DFT results

When La2O2Zr (space group I4/mmm) is calculated with MACE-MPA-0 (machine-learned potential) (remark: doubtful: it relaxed to a cell whose proportions differ from the given one's by over 8%), the volume is 23.4 Å³/atom.

When CdCu4S7Si2 (space group C2) is calculated with TASK (remark: doubtful), the hole mass (harmonic mean over directions) is 0.869 m_e.

When V4Nb2MoWTe16 (space group Amm2) is calculated with PBEsol+DMFT, the largest lasting moment of a d shell in the paramagnet is 0.955 μB, the largest instantaneous moment of a d shell is 2.101 μB and the mass enhancement of the quasiparticles is 1.779.

When B8AsP3Sb4 (space group C2) is calculated with DFT-r2SCAN, the hole mass (harmonic mean over directions) is 0.320 m_e.